Calculated properties

crystal  symmetry  system  theory  remark  volume [Å³ per atom]
triclinic Sc3In3SnGe2Al3  P-1, no. 2  -  DFT-PBEsol  -  19.5
tetragonal Al6P5As  P-4m2, no. 115  +1.6% strain applied along the [001] axis  PET-MAD-S 1.6 (machine-learned potential)  -  21.0
tetragonal NbAl3  P4/mmm, no. 123  -  hybrid DFT (HSE06)  -  16.6
tetragonal BaAuPb3  I4mm, no. 107  -  PET-OMat-S (machine-learned potential)  doubtful: it relaxed to a cell whose proportions differ from the given one's by over 8%  33.2